First-principles data

## polar orthorhombic (Pca21) HfO2 with Sc on 6.25% of the cation sites and Nb on 6.25% of the cation sites, stress-free, one quasi-random Hf28Sc2Nb2O64 cell, uniform polarization reversal with oxygen crossing the cation planes, through Pbcm
r2SCAN+rVV10 results
remark: this method missed its lab check; real films switch at far lower fields
Ec (intrinsic, max. path slope, forward): 17.1 MV/cm
homogeneous-switching coercive field from the path's steepest slope, backward: 17.0 MV/cm

## polar orthorhombic (Pca21) Hf0.5Zr0.5O2 with S on 3.12% of the anion sites, stress-free, one quasi-random Hf16Zr16O62S2 cell, uniform polarization reversal with the polar and spacer layers swapping roles
DFT (LDA) results
remark: the same calculation in r2SCAN+rVV10 missed its lab check; real films switch at far lower fields
Ec (intrinsic, max. path slope, forward): 15.5 MV/cm
homogeneous-switching coercive field from the path's steepest slope, backward: 11.6 MV/cm

## polar orthorhombic (space group No. 29) HfO₂ with Zr on 75% of cation sites, the dopants arranged to fill adjacent cation planes normal to c in turn, mechanically free, Zr₂₄Hf₈O₆₄ cell, homogeneous polarization reversal along the pathway through the tetragonal polymorph
DFT (LDA) results
remark: the same calculation in r2SCAN+rVV10 missed its lab check; real films switch at far lower fields
Ec (intrinsic, max. path slope, forward): 12.8 MV/cm
homogeneous-switching coercive field from the path's steepest slope, backward: 12.8 MV/cm

## wurtzite AlN with Sc on 8.33% of the cation sites, (0001) film at +3% biaxial strain, one quasi-random Al44Sc4N48 cell, uniform polarization reversal through the layered hexagonal structure
r2SCAN+rVV10 results
remark: this method missed its lab check; real films switch at far lower fields
Ec (intrinsic, max. path slope, forward): 20.3 MV/cm
homogeneous-switching coercive field from the path's steepest slope, backward: 20.3 MV/cm

## In-doped polar orthorhombic ZrO₂ (Pca2₁) with In on 6.25% of cation sites and charge-compensating vacancies on 1.56% of O sites, zero external stress, single Zr₃₀In₂O₆₃ SQS cell, concerted ferroelectric switching by O migration across the cation layers via Pbcm
DFT-r2SCAN results
remark: the same calculation in r2SCAN+rVV10 missed its lab check; real films switch at far lower fields
Ec (intrinsic, max. path slope, forward): 17.2 MV/cm
homogeneous-switching coercive field from the path's steepest slope, backward: 15.2 MV/cm

## wz-ZnO with a cation-site Cd concentration of 33.3%, zero stress, single Zn₃₂Cd₁₆O₄₈ SQS, homogeneous polarization switching via the nonpolar h-BN-like phase
r2SCAN+rVV10 results
remark: this method missed its lab check; real films switch at far lower fields
Ec (intrinsic, max. path slope, forward): 13.8 MV/cm
homogeneous-switching coercive field from the path's steepest slope, backward: 14.0 MV/cm

## polar o-Hf₀.₅Zr₀.₅O₂ co-doped on the cation sublattice with La (6.25%) and Ta (6.25%), zero external stress, single Hf₁₄Zr₁₄La₂Ta₂O₆₄ SQS cell, concerted ferroelectric switching by O migration across the cation layers via Pbcm
r2SCAN+rVV10 results
remark: this method missed its lab check; real films switch at far lower fields
Ec (intrinsic, max. path slope, forward): 15.9 MV/cm
homogeneous-switching coercive field from the path's steepest slope, backward: 15.1 MV/cm

## wurtzite GaN with Zn on 8.33% of the cation sites and Ti on 8.33% of the cation sites, stress-free, one quasi-random Ga40Zn4Ti4N48 cell, uniform polarization reversal through the layered hexagonal structure
DFT (LDA) results
remark: the same calculation in r2SCAN+rVV10 missed its lab check; real films switch at far lower fields
Ec (intrinsic, max. path slope, forward): 32.6 MV/cm
homogeneous-switching coercive field from the path's steepest slope, backward: 31.2 MV/cm